Crystal & Space group & Functional & est. lowest Eu(II) 4f-to-5d transition energy in absorption [eV] \\
\hline
calcium orthosilicate & Fd-3m, No. 227 & r2SCAN+U ΔSCF, scaled to measurement & 0.74 \\